| Crystal | Symmetry | Case | Method | Remark | Result |
|---|---|---|---|---|---|
| Ir3Co | Imm2 | (100) surface, 8.1 Å film | vdW-DF-C09 | - | DOS within ~0.2 eV of E_F 1.583 states/eV per atom; spin polarization P close to the Fermi level -11.45 %; maximum local spin moment 1.610 μ_B |
| BaWFeP2 | I-4m2 | (100) surface, 3.8 Å film | DFT-LDA | - | DOS within ~0.2 eV of E_F 0.791 states/eV per atom; spin polarization P close to the Fermi level -5.14 %; maximum local spin moment 1.842 μ_B |
| YCuP(110) slab | I41md, no. 109 | 6.9 Å thick film | mTASK | - | DOS within ~0.2 eV of E_F 0.386 states/eV per atom |
| IrRh2Al3(110) slab | P4/mmm, no. 123 | 8.4 Å thick film | r²SCAN | - | DOS within ~0.2 eV of E_F 0.405 states/eV per atom |
| HfZr3CN3(110) slab | P4mm, no. 99 | 4.6 Å thick film | GGA-PBEsol | - | DOS within ~0.2 eV of E_F 0.415 states/eV per atom |
| Zr3Zn4In2 | C2/m | (010) surface, 6.6 Å film | r²SCAN | - | DOS within ~0.2 eV of E_F 0.896 states/eV per atom |
| MgSc3In2 | P4/mmm, no. 123 | - | r2SCAN+rVV10 | - | DOS within ~0.2 eV of E_F 0.676 states/eV per atom |
| Mg4ZnGa | P4/mmm | (110) surface, 11.5 Å film | vdW-DF-C09 | doubtful | DOS within ~0.2 eV of E_F 0.476 states/eV per atom |
| Zr4N | - | (110)-oriented film, approximately 11 Å thick, with Ti on the outermost Zr sites | HSE | - | DOS within ~0.2 eV of E_F 0.399 states/eV per atom; spin polarization P close to the Fermi level 2.74 %; maximum local spin moment 0.961 μ_B |
| Y2ZnSn(010) slab | P21/m, no. 11 | 8.4 Å thick film | SOGGA | - | DOS within ~0.2 eV of E_F 0.947 states/eV per atom |
| RhPt5 | P4/mmm, no. 123 | - | GGA-PBEsol | - | DOS within ~0.2 eV of E_F 1.751 states/eV per atom; shear modulus (VRH average) 85.36 GPa; Hill-averaged Young's modulus 233.2 GPa; elastic stiffness c11 422.3 GPa; elastic stiffness c12 208.2 GPa; elastic stiffness c13 243.3 GPa |
| AuAg3(001) slab | Cmcm, no. 63 | 9.4 Å thick film | rMS-RPBEl | - | DOS within ~0.2 eV of E_F 0.246 states/eV per atom |
| Ir5RhAl6 | Cmmm | (010) surface, 6.3 Å film | HSE | doubtful | DOS within ~0.2 eV of E_F 0.310 states/eV per atom |
| ZrTe2 (zirconium ditelluride) | R-3m, no. 166 | ultrathin sheet, 4-layer slab | MS-PBEl | - | DOS within ~0.2 eV of E_F 0.259 states/eV per atom |
| LaAgZn2(110) slab | Fm-3m, no. 225 | 9.7 Å thick film | r2SCAN+SOC | - | DOS within ~0.2 eV of E_F 0.765 states/eV per atom |
| FePt5 | P-62m | (10-10) surface, 16.5 Å film | HSE03 | - | DOS within ~0.2 eV of E_F 0.560 states/eV per atom; spin polarization P close to the Fermi level -45.70 %; maximum local spin moment 3.815 μ_B |
| Pd6ZnSi(100) slab | I4/mmm, no. 139 | 10.1 Å thick film | GGA-PBEsol | doubtful | DOS within ~0.2 eV of E_F 0.567 states/eV per atom |
| TaWMo2(010) slab | Immm, no. 71 | 6.7 Å thick film | rMS-RPBEl | - | DOS within ~0.2 eV of E_F 1.020 states/eV per atom |
| ZrNbGa | P4/nmm | (100) surface, 9.6 Å film | optB88-vdW | - | DOS within ~0.2 eV of E_F 0.965 states/eV per atom |
| Y6Au5Sn(010) slab | Cmmm, no. 65 | 22.8 Å thick film | r2SCAN+D3(BJ) | - | DOS within ~0.2 eV of E_F 0.568 states/eV per atom |
| Ta2Ti3C5(010) slab | Immm, no. 71 | 8.7 Å thick film | r2SCAN+rVV10 | - | DOS within ~0.2 eV of E_F 0.219 states/eV per atom |
| Pu2Pd2In(100) slab | P4/mbm, no. 127 | 3.7 Å thick film | PBEsol+SOC | not the ground state | DOS within ~0.2 eV of E_F 3.302 states/eV per atom; maximum local spin moment 5.022 μ_B |
| CrPdP(10-10) slab | P-62m, no. 189 | 21.9 Å thick film | HISS | - | DOS within ~0.2 eV of E_F 0.163 states/eV per atom; spin polarization P close to the Fermi level 7.29 %; maximum local spin moment 3.714 μ_B |
| TbAl2Ge2(11-20) slab | P-3m1, no. 164 | 4.2 Å thick film | r²SCAN | - | DOS within ~0.2 eV of E_F 0.708 states/eV per atom; spin polarization P close to the Fermi level -46.96 %; maximum local spin moment 5.912 μ_B |
| RhCo(110) slab | P4mm, no. 99 | 3.7 Å thick film | HSE | - | DOS within ~0.2 eV of E_F 0.297 states/eV per atom; spin polarization P close to the Fermi level -6.36 %; maximum local spin moment 2.429 μ_B |
| Y4RuCu2Zn | R-3m | (11-20) surface, 7.3 Å film | HSE | - | DOS within ~0.2 eV of E_F 0.645 states/eV per atom |
| Co4Ga3Ge(110) slab | P4/mmm, no. 123 | 8.0 Å thick film | DFT-LDA | - | DOS within ~0.2 eV of E_F 0.629 states/eV per atom; maximum local spin moment 0.010 μ_B |
| TaSn(001) slab | P213, no. 198 | 8.1 Å thick film | r²SCAN | - | DOS within ~0.2 eV of E_F 0.495 states/eV per atom |
| Zr2NiSi2(010) slab | C2/m, no. 12 | 5.8 Å thick film | DFT-LDA | - | DOS within ~0.2 eV of E_F 0.906 states/eV per atom |
| Zr2O | Pnnm, no. 58 | - | GGA-PBEsol | - | DOS within ~0.2 eV of E_F 0.480 states/eV per atom |
| CrPd4 | I4/m | (110) surface, 4.3 Å film | GGA-PBEsol | not the ground state | DOS within ~0.2 eV of E_F 1.247 states/eV per atom; spin polarization P close to the Fermi level 53.42 %; maximum local spin moment 2.987 μ_B |
| Mg2LaZn2Sn2(11-20) slab | R-3m, no. 166 | 4.7 Å thick film | r2SCAN+SOC | - | DOS within ~0.2 eV of E_F 0.491 states/eV per atom |